DFT results

## Ruddlesden–Popper Ba3Zr2O7
r2SCAN meta-GGA results
principal component of the electric field gradient at the zirconium site: -1.20 ×10²¹ V/m²
Zr quadrupolar asymmetry parameter η_Q: 0.00
Zr quadrupolar coupling constant C_Q (absolute value): 5.11 MHz
highest pure quadrupole resonance frequency of zirconium: 1.53 MHz

## ScMgZnSn [Pmmm, no. 47]
r2SCAN meta-GGA results
principal component of the electric field gradient at the scandium site: -0.46 ×10²¹ V/m²
Sc quadrupolar asymmetry parameter η_Q: 0.41
Sc quadrupolar coupling constant C_Q (absolute value): 2.44 MHz
highest pure quadrupole resonance frequency of scandium: 0.514 MHz
principal component of the electric field gradient at the magnesium site: 0.76 ×10²¹ V/m²
Mg quadrupolar asymmetry parameter η_Q: 0.79

## CuTi2Se4 [Fd-3m, no. 227]
r2SCAN meta-GGA results
principal component of the electric field gradient at the copper site: 0.00 ×10²¹ V/m²
principal component of the electric field gradient at the titanium site: 1.54 ×10²¹ V/m²
Ti quadrupolar asymmetry parameter η_Q: 0.00
Ti quadrupolar coupling constant C_Q (absolute value): 9.21 MHz
highest pure quadrupole resonance frequency of titanium: 1.97 MHz
principal component of the electric field gradient at the selenium site: 3.14 ×10²¹ V/m²

## Fe2Ni5Cu [I4/mmm, no. 139]
r2SCAN meta-GGA results
principal component of the electric field gradient at the iron site: -1.61 ×10²¹ V/m²
Fe quadrupolar asymmetry parameter η_Q: 0.16
principal component of the electric field gradient at the copper site: -1.22 ×10²¹ V/m²
Cu quadrupolar asymmetry parameter η_Q: 0.00
Cu quadrupolar coupling constant C_Q (absolute value): 6.46 MHz
highest pure quadrupole resonance frequency of copper: 3.23 MHz

## SrGa2(SeO3)4 [P-1, no. 2]
r2SCAN meta-GGA results
principal component of the electric field gradient at the strontium site: 2.80 ×10²¹ V/m²
Sr quadrupolar asymmetry parameter η_Q: 0.49
Sr quadrupolar coupling constant C_Q (absolute value): 20.6 MHz
highest pure quadrupole resonance frequency of strontium: 3.37 MHz

## NbV3Ru2 [Cmmm, no. 65]
r2SCAN meta-GGA results
principal component of the electric field gradient at the niobium site: -4.99 ×10²¹ V/m²
Nb quadrupolar asymmetry parameter η_Q: 0.55
Nb quadrupolar coupling constant C_Q (absolute value): 38.6 MHz
highest pure quadrupole resonance frequency of niobium: 6.27 MHz
principal component of the electric field gradient at the ruthenium site: 4.23 ×10²¹ V/m²
Ru quadrupolar asymmetry parameter η_Q: 0.17

## Sr2MnZn2As2O2 [I4/mmm]
r2SCAN meta-GGA results
principal component of the electric field gradient at the arsenic site: 1.17 ×10²¹ V/m²
As quadrupolar asymmetry parameter η_Q: 0.00
As quadrupolar coupling constant C_Q (absolute value): 8.82 MHz
highest pure quadrupole resonance frequency of arsenic: 4.41 MHz
principal component of the electric field gradient at the oxygen site: 3.74 ×10²¹ V/m²
O quadrupolar asymmetry parameter η_Q: 0.67

## ZrCuGeSb [P4/nmm, no. 129]
r2SCAN meta-GGA results
principal component of the electric field gradient at the zirconium site: 0.93 ×10²¹ V/m²
Zr quadrupolar asymmetry parameter η_Q: 0.00
Zr quadrupolar coupling constant C_Q (absolute value): 3.96 MHz
highest pure quadrupole resonance frequency of zirconium: 1.19 MHz
principal component of the electric field gradient at the copper site: 1.43 ×10²¹ V/m²
Cu quadrupolar asymmetry parameter η_Q: 0.00